Computed values

Formula  System  Theory  Remark  Result
gaseous CoI  -  PBE0-D3(BJ)  spin-orbit coupling is treated only roughly  dipole moment 4.54 D; HOMO energy -6.22 eV; calculated HOMO-LUMO gap 3.23 eV; zero-point energy 1.6 kJ/mol; standard entropy at 298 K 262 J/(mol K); harmonic wavenumber of the strongest infrared band 263 cm-1
gaseous Al(C17H30N3)(Me)2 (C17H30N3 has SMILES C1CCC(N=C([N-]C2CCCCC2)N2CCCC2)CC1)  from the crystal with space group Pbcn, 4 formula units per primitive cell  rev-vdW-DF2  -  dipole moment 5.61 D; mean Al-N bond length 1.947 Å; mean Al-C bond length 1.978 Å
gaseous Cu(C8H5F3NO)2 (C8H5F3NO has SMILES [O-]C(=Cc1ccccn1)C(F)(F)F)  from the crystal with space group P-1, 2 formula units per primitive cell  rev-vdW-DF2  -  dipole moment 4.04 D; lowest harmonic wavenumber 15 cm-1; mean Cu-O bond length 1.915 Å; mean Cu-N bond length 1.998 Å
gaseous Ni(CH2CHCH2)(CH3)  -  ωB97X-D3(BJ)  -  dipole moment 1.86 D
an isolated pair of neutral Ru and Te atoms  lowest electronic state found, positive if the Te end is positive  scalar-relativistic r2SCAN  -  dipole moment (1.4 Å apart) 0.87 D; dipole moment (1.5 Å apart) 0.42 D; dipole moment (1.6 Å apart) 0.16 D; dipole moment (1.8 Å apart) -0.89 D; dipole moment (2 Å apart) -2.17 D; dipole moment (2.2 Å apart) -2.78 D
H + Hg system (two neutral atoms in free space)  lowest-energy state found, μ > 0 for Hg(δ+) polarity  scalar-relativistic r2SCAN  -  dipole moment (0.07 Å apart) -0.18 D; dipole moment (0.1 Å apart) -0.17 D; dipole moment (0.125 Å apart) -0.17 D; dipole moment (0.15 Å apart) -0.18 D; dipole moment (0.2 Å apart) -0.21 D; dipole moment (0.25 Å apart) -0.26 D
gaseous Ru(allyl)Br(CO)3  name: (allyl)bromotricarbonylruthenium  ωB97M-V without VV10//ωB97X-D3(BJ)  -  dipole moment 4.39 D
gaseous Zn(CH3)2  -  ωB97X-D3(BJ)  -  dipole moment 0.00 D
gaseous SnMe2F2  name: difluorodimethyltin  ωB97M-V without VV10//ωB97X-D3(BJ)  -  dipole moment 4.31 D
gaseous RhH(PF3)4  -  PBE0-D3(BJ)  -  dipole moment 0.43 D; HOMO energy -7.83 eV; calculated HOMO-LUMO gap 6.44 eV; zero-point energy 132.1 kJ/mol; standard entropy at 298 K 629 J/(mol K); harmonic wavenumber of the strongest infrared band 902 cm-1
gaseous LaCp2(OH)  -  PBE0-D3(BJ)  -  dipole moment 0.94 D; HOMO energy -6.34 eV; calculated HOMO-LUMO gap 5.10 eV; zero-point energy 468.8 kJ/mol; standard entropy at 298 K 482 J/(mol K); harmonic wavenumber of the strongest infrared band 782 cm-1
gaseous V(NtBu)I3  -  PBE0-D3(BJ)  -  dipole moment 3.76 D; HOMO energy -7.32 eV; calculated HOMO-LUMO gap 3.90 eV; zero-point energy 339.7 kJ/mol; standard entropy at 298 K 509 J/(mol K); harmonic wavenumber of the strongest infrared band 1315 cm-1